Q: What does r2SCAN+U give for F₅TlU (space group P2₁/c, #14)?
A: The net magnetic moment is 0.3 μB/atom.

Task: estimate the r2SCAN result for La₁₄MgY (space group Amm2, #38).
Answer: net magnetic moment 0.0 μB/atom